Simulation summary

Q: What does HSE06 on r²SCAN geometries give for an O atom (bonded to 1 In, 1 Ga and 1 Zn; 2.78 Å from the defect) at an O vacancy holding one H (charge +1; as H on metal; the missing O was bonded to 1 Ga and 2 Zn; nearest metals Ga at 1.6 Å, Zn at 2.0 Å, Zn at 2.1 Å, Zn at 3.4 Å and Ga at 3.6 Å) in low-density non-crystalline InGaZnO<sub>4</sub> (mass density 5.24 g/cm³) (remark: such values missed their lab check; a learned potential made the glass)?
A: The quadrupole coupling C_Q of ¹⁷O is 5.47 MHz.